With r2SCAN+U+rVV10, we obtain for MoHC₂O₃Cl₆ in P1̄ a magnetization of 0.046 T.

With r2SCAN+rVV10, we obtain for PrIn₂Cl₅ in Pnma (remark: 4f levels left out) a calculated E_gap of 2.67 eV.

With HSE06, we obtain for AgP₃O₈ in C2/m a calculated E_gap of 4.91 eV.

With r2SCAN, we obtain for Mg₂Ru₅GaP₂ in P4/mbm a Re ε_r at 633 nm wavelength of 6.4 and an imaginary part of the relative permittivity at 633 nm of 14.

With r2SCAN, we obtain for MnCoPt₃ in Cmcm a ρλ along the worst axis of 37.7 ×10⁻¹⁶ Ω m².

Calculations on Rh₂GeSb in Pmc2₁ with r2SCAN yield a plasma frequency ω_p of 3.63 eV, a v_F,rms of 7.73 ×10⁵ m/s, a ρ_0 × λ of 29.1 ×10⁻¹⁶ Ω m², a lowest free-carrier plasma energy of 2.66 eV, an ω_p,max of 4.97 eV and a ρλ product along the best axis of 15.5 ×10⁻¹⁶ Ω m².

Calculations on Zr₂Ni₂As₃ in C2/m with HSE06 yield a calculated E_gap of 0.00 eV.

Calculations on weberite-type Y₃TaO₇ in C222₁ with r2SCAN yield an electronic band gap at the r2SCAN level without SOC of 4.09 eV.